Mo (bcc) sigma-5 (310)[001] symmetric tilt boundary containing Mn, areal solute density 1/0.78 nm⁻²; RPBE (remark: the same calculation in r2SCAN missed its lab check); minimum segregation energy over all sites, relative to a substitutional site in bulk Mo (negative if bound) -0.26 eV